{"formula": "gas-phase ion-pair formation e⁻ + SiMe2(NMe2)2 → SiMe2(NMe2)⁺ + NMe2⁻ + e⁻", "xc": "CCSD(T)//ωB97X-D3(BJ)", "remark": "not checked against measurements", "thermochemical threshold energy at 0 K [eV]": 9.08}
{"formula": "gas-phase ion-pair formation e⁻ + Ti(C5Me5)(OMe)3 → Ti(OMe)3⁺ + C5Me5⁻ + e⁻", "xc": "r²SCAN-D4//ωB97X-D3(BJ)", "remark": "not checked against measurements", "thermochemical threshold energy at 0 K [eV]": 8.21}
{"formula": "gas-phase dissociative ionization e⁻ + Et2O → CH3CHOCH2CH3 + H⁺ + 2 e⁻", "case": "parent molecule: diethyl ether", "xc": "B2GP-PLYP-D3(BJ)//ωB97X-D3(BJ)", "remark": "this method's mean absolute error is over its lab check's limit", "thermochemical threshold energy at 0 K [eV]": 17.50}
{"formula": "the gas-phase dissociative electron attachment e⁻ + Co(allyl)(CO) → Co(CO) + allyl⁻", "xc": "ωB97M-V//ωB97X-D3(BJ)", "remark": "not checked against measurements; spin-contaminated", "thermochemical threshold energy at 0 K [eV]": 2.16}
{"formula": "gas-phase dissociative ionization e⁻ + LaMe → La⁺ + CH3 + 2 e⁻", "xc": "CCSD(T)//ωB97X-D3(BJ)", "remark": "not checked against measurements; an atom's spin-orbit lowering may be too small", "thermochemical threshold energy at 0 K [eV]": 8.33}
{"formula": "gas-phase dissociative electron attachment e⁻ + MoOCl(OEt) → MoCl(OEt)⁻ + O", "xc": "B2GP-PLYP-D3(BJ)//ωB97X-D3(BJ)", "remark": "not checked against measurements", "thermochemical threshold energy at 0 K [eV]": 5.55}
{"formula": "the gas-phase dissociative electron attachment e⁻ + CF3OCH3 → CF3OCH2⁻ (rearranged) + H", "case": "parent molecule: methyl trifluoromethyl ether", "xc": "B2GP-PLYP-D3(BJ)//ωB97X-D3(BJ)", "remark": "not checked against measurements", "thermochemical threshold energy at 0 K [eV]": 2.00}
{"formula": "electron-induced loss of a singly charged chlorine cation from gas-phase OsOCl leaving neutral OsO and 2 free electrons", "xc": "B2GP-PLYP-D3(BJ)//ωB97X-D3(BJ)", "remark": "not checked against measurements; a ground state's spin is unsure; lacks the spin-orbit correction", "thermochemical threshold energy at 0 K [eV]": 17.39}
{"formula": "gas-phase dissociative electron attachment e⁻ + GaMe(SH) → Ga(SH)⁻ + CH3", "xc": "B2GP-PLYP-D3(BJ)//ωB97X-D3(BJ)", "remark": "not checked against measurements", "thermochemical threshold energy at 0 K [eV]": 0.88}
{"formula": "the gas-phase dissociative ionization e⁻ + Bi(NMe2)2 → Bi(NMe2) + NMe2⁺ + 2 e⁻", "xc": "PBE0-D3(BJ)//ωB97X-D3(BJ)", "remark": "not checked against measurements; a ground state's spin is unsure; the ion is taken intact, though it has a lower isomer", "thermochemical threshold energy at 0 K [eV]": 10.06}
{"formula": "the gas-phase dissociative ionization e⁻ + Ga(NHMe) → Ga + NHMe⁺ (rearranged) + 2 e⁻", "xc": "r²SCAN-D4//ωB97X-D3(BJ)", "remark": "not checked against measurements", "thermochemical threshold energy at 0 K [eV]": 9.40}
{"formula": "the gas-phase dissociative electron attachment e⁻ + SF → S⁻ + F", "xc": "B2GP-PLYP-D3(BJ)//ωB97X-D3(BJ)", "remark": "not checked against measurements", "thermochemical threshold energy at 0 K [eV]": 1.53}
{"formula": "the gas-phase dissociative ionization e⁻ + SeMeCl → SeCl + CH3⁺ + 2 e⁻", "xc": "CCSD(T)//ωB97X-D3(BJ)", "remark": "not checked against measurements", "thermochemical threshold energy at 0 K [eV]": 12.40}
{"formula": "electron ionization of gaseous CuCl(OH2) with neutral loss of CuCl to leave H2O⁺ and 2 free electrons", "xc": "PBE0-D3(BJ)//ωB97X-D3(BJ)", "remark": "not checked against measurements", "thermochemical threshold energy at 0 K [eV]": 13.56}
{"formula": "the gas-phase dissociative ionization e⁻ + Sb(iPr)Cl2 → Sb(iPr)Cl + Cl⁺ + 2 e⁻", "xc": "CCSD(T)//ωB97X-D3(BJ)", "remark": "not checked against measurements", "thermochemical threshold energy at 0 K [eV]": 16.36}
{"formula": "gas-phase dissociative electron attachment e⁻ + HfCl3(NMe2) → HfCl3 + NMe2⁻", "xc": "CCSD(T)//ωB97X-D3(BJ)", "remark": "not checked against measurements", "thermochemical threshold energy at 0 K [eV]": 3.76}
{"formula": "gas-phase dissociative ionization e⁻ + PhCHO → Ph⁺ + HCO + 2 e⁻", "case": "parent molecule: benzaldehyde", "xc": "ωB97M-V//ωB97X-D3(BJ)", "thermochemical threshold energy at 0 K [eV]": 12.30}
{"formula": "gas-phase dissociative ionization e⁻ + In(OiPr)3 → In(OiPr)2 + OiPr⁺ (rearranged) + 2 e⁻", "xc": "PBE0-D3(BJ)//ωB97X-D3(BJ)", "remark": "not checked against measurements", "thermochemical threshold energy at 0 K [eV]": 8.52}
{"formula": "the gas-phase dissociative electron attachment e⁻ + BH(OEt) → B(OEt)⁻ (as loosely held pieces) + H", "xc": "B2GP-PLYP-D3(BJ)//ωB97X-D3(BJ)", "remark": "not checked against measurements", "thermochemical threshold energy at 0 K [eV]": 1.51}
{"formula": "the gas-phase dissociative electron attachment e⁻ + Nb(SH)2 → Nb(SH)⁻ + SH", "xc": "CCSD(T)//ωB97X-D3(BJ)", "remark": "not checked against measurements; a ground state's spin is unsure; spin-contaminated", "thermochemical threshold energy at 0 K [eV]": 2.73}
{"formula": "the gas-phase dissociative ionization e⁻ + VO(NH2) → VO + NH2⁺ + 2 e⁻", "xc": "PBE0-D3(BJ)//ωB97X-D3(BJ)", "remark": "not checked against measurements", "thermochemical threshold energy at 0 K [eV]": 14.26}
{"formula": "the gas-phase dissociative ionization e⁻ + TiCl2(NH2) → TiCl2 + NH2⁺ + 2 e⁻", "xc": "B2GP-PLYP-D3(BJ)//ωB97X-D3(BJ)", "remark": "not checked against measurements", "thermochemical threshold energy at 0 K [eV]": 14.93}
{"formula": "gas-phase dissociative electron attachment e⁻ + TiCpCl2 → TiCpCl⁻ + Cl", "xc": "PBE0-D3(BJ)//ωB97X-D3(BJ)", "remark": "not checked against measurements; a ground state's spin is unsure", "thermochemical threshold energy at 0 K [eV]": 3.78}
{"formula": "gas-phase dissociative electron attachment e⁻ + Htriaz → (CH3)2CHNHNNC(CH3)2⁻ + H", "case": "parent molecule: 1,3-diisopropyltriazene", "xc": "r²SCAN-D4//ωB97X-D3(BJ)", "remark": "not checked against measurements", "thermochemical threshold energy at 0 K [eV]": 2.56}
{"formula": "the gas-phase ion-pair formation e⁻ + Si(OH)(OMe)2 → Si(OMe)2⁺ + OH⁻ + e⁻", "xc": "PBE0-D3(BJ)//ωB97X-D3(BJ)", "remark": "not checked against measurements", "thermochemical threshold energy at 0 K [eV]": 10.24}
{"formula": "the gas-phase dissociative ionization e⁻ + ZnCpEt → ZnCp⁺ + C2H5 + 2 e⁻", "xc": "ωB97M-V//ωB97X-D3(BJ)", "remark": "not checked against measurements", "thermochemical threshold energy at 0 K [eV]": 10.29}
{"formula": "AlCl2⁻ + Cl dissociation channel of electron attachment to an isolated AlCl3 molecule", "xc": "r²SCAN-D4//ωB97X-D3(BJ)", "remark": "not checked against measurements", "thermochemical threshold energy at 0 K [eV]": 2.77}
{"formula": "electron ionization of gaseous Fe(CO)2 with neutral loss of Fe(CO) to leave CO⁺ and 2 free electrons", "xc": "ωB97M-V//ωB97X-D3(BJ)", "remark": "not checked against measurements; a ground state's spin is unsure", "thermochemical threshold energy at 0 K [eV]": 15.67}
{"formula": "the gas-phase ion-pair formation e⁻ + Zr(OMe)4(NH3) → Zr(OMe)3(NH3)⁺ + OCH3⁻ + e⁻", "xc": "ωB97M-V//ωB97X-D3(BJ)", "remark": "not checked against measurements", "thermochemical threshold energy at 0 K [eV]": 7.64}
{"formula": "neutral loss of OCH3 on electron ionization of gaseous CHF2OCH3 (products: CHF2⁺ + OCH3 + 2 e⁻)", "case": "parent molecule: difluoromethyl methyl ether", "xc": "CCSD(T)//ωB97X-D3(BJ)", "thermochemical threshold energy at 0 K [eV]": 13.02}
{"formula": "gas-phase dissociative electron attachment e⁻ + InMe2(CH2Ph) → InMe2⁻ + CH2Ph", "xc": "ωB97M-V//ωB97X-D3(BJ)", "remark": "not checked against measurements", "thermochemical threshold energy at 0 K [eV]": 1.04}
{"formula": "gas-phase DEA pathway of Nb(OH)2 with Nb(OH)⁻ as the ionic fragment and OH as the neutral fragment", "xc": "CCSD(T)//ωB97X-D3(BJ)", "remark": "not checked against measurements", "thermochemical threshold energy at 0 K [eV]": 4.81}